Computed values

Q: What does r2SCAN meta-GGA give for La3YAg4 [P4/mmm, No. 123]?
A: The V/N is 26.7 Å3/atom.

Task: estimate the r2SCAN meta-GGA result for ScCuAgGa [F-43m, No. 216].
Answer: V/N 16.1 Å3/atom